Calculated properties

Formula, Space group, Theory, Result
monoclinic Ba5P2Sb2, Cc, DFT-r2SCAN, average P nearest-neighbor distance 2.936 Å; average Sb nearest-neighbor distance 3.017 Å
monoclinic As5Ca5P3, Cm, DFT-r2SCAN, average P nearest-neighbor distance 2.191 Å; average As nearest-neighbor distance 2.287 Å
monoclinic ordered Ga0.5Al0.5BAsP, Pm, DFT-HSE06, average P nearest-neighbor distance 2.051 Å; average As nearest-neighbor distance 2.128 Å
Rb2P5N, Fmmm, DFT-r2SCAN, average P nearest-neighbor distance 1.800 Å
SbPSSe2, Cm, rVV10, average P nearest-neighbor distance 2.292 Å; average Sb nearest-neighbor distance 2.585 Å